Calculated properties

gas-phase reaction NbBr2 → NbBr + Br by r2SCAN-D4//PBE0-D3(BJ) (remark: not checked against measurements) => BDE at 298 K 421.8 kJ mol⁻¹
the gas-phase reaction GaMe2(acac) → GaMe2 + acac, acac: acetylacetonato by r2SCAN-D4//PBE0-D3(BJ) (remark: not checked against measurements) => BDE at 298 K 446.9 kJ mol⁻¹
gas-phase reaction Fe(MeCp)2 → Fe(MeCp) + MeCp by ωB97M(2)//PBE0-D3(BJ) (remark: not checked against measurements; far from the other functionals; a ground state's spin is unsure) => BDE at 298 K 623.8 kJ mol⁻¹
gas-phase reaction GaMe3 → GaMe2 + Me by r2SCAN-D4//PBE0-D3(BJ) (remark: not checked against measurements) => BDE at 298 K 292.7 kJ mol⁻¹